r2SCAN+rVV10 run on intermetallic Sc5Co4Pd (110) (space group P4/mmm), 4.3 Å thick film finished: surface energy γ = 1.82 J m⁻²
DFT (PBEsol) run on TaSiP, slab cut parallel to the (100) plane, ca. 8 Å thick, in the ordered crystal's own setting, outermost Ta sites occupied by W finished: mean density of states in a window of roughly ±0.2 eV centred on E_F = 0.226 states/eV per atom
sX-LDA run on actinium thallium selenide (AcTlSe2) (space group R-3m), (11-20) face, 9.0 Å thick film finished: VBM depth below vacuum = 4.69 eV
DFT (PBEsol) run on Cd2Ag3CuSi2S4Te4 (space group C2) finished: V/N = 24.9 Å^3/atom
PET-OMat-S (machine-learned potential) run on intermetallic NbRhCoGa (space group F-43m) finished: softest optical mode frequency at q = 0 (negative if unstable) = 169.2 cm^-1
r2SCAN+SOC run on intermetallic RuNi4Al5 (space group P4/mmm), lead substituting for aluminum (site 3 of 3), site fraction 1/20 finished: mean density of states in a window of roughly ±0.4 eV centred on E_F = 0.434 states/eV per atom
HSE06 hybrid DFT run on intermetallic LaIrIn2 (010) (space group Cmcm), 5.1 Å thick film (remark: doubtful: it includes the strain energy of another functional's geometry) finished: surface energy γ = 0.99 J m⁻²
OFR2 run on hcp Ag (space group P63/mmc), Nb substituting for Ag, 6.25% Nb finished: mean density of states in a window of roughly ±0.4 eV centred on E_F = 0.414 states/eV per atom
PET-OMat-S (machine-learned potential) run on niobium vanadium boride (NbVB2) (space group I4_1md) finished: V/N = 10.4 Å^3/atom
DFT (PBEsol) run on intermetallic FeCo3Pd3 (100) (space group Imm2), 4.0 Å thick film finished: work function = 4.56 eV
MACE-MPA-0 (machine-learned potential) run on Nb5S2 (space group I4/mmm) finished: softest optical mode frequency at q = 0 (negative if unstable) = 45.60 cm^-1
r2SCAN meta-GGA run on intermetallic VNi3 (100) (space group Pmmn), 6.1 Å thick film finished: work function = 5.02 eV